Simulation summary

* w-AlN, pair made of aluminum-site gallium and aluminum-site zirconium (Ga<sub>Al</sub>–Zr<sub>Al</sub>), charge 0, spin 1/2, about Cs symmetry, nucleus: Al with 4 N at 1.87 to 1.93 Å, 2.93 Å from the atom with the most spin, mean of 2 alike: PBEsol on HSE06 geometries e²qQ/h of ²⁷Al -4.17 MHz, N↑ − N↓ in the atom's Voronoi cell 0.026 electrons
* alpha-Al<sub>2</sub>O<sub>3</sub> in R-3c, no. 167, pair made of aluminum-site carbon and aluminum-site hafnium (C<sub>Al</sub>–Hf<sub>Al</sub>), charge +1, spin 1/2, about C3 symmetry, nucleus: Al with 6 O at 1.84 to 1.96 Å, 2.95 Å from the atom with the most spin, mean of 3 alike: HSE06 (remark: this charge is never the stable one) e²qQ/h of ²⁷Al 5.42 MHz, electric field gradient asymmetry parameter 0.39, N↑ − N↓ in the atom's Voronoi cell 0.003 electrons, N<sub>s</sub>↑ − N<sub>s</sub>↓ in the atom's PAW sphere 0.001 electrons, spin-up minus spin-down p occupation in the atom's PAW sphere 0.001 electrons, d-orbital spin population in the atom's PAW sphere 0.001 electrons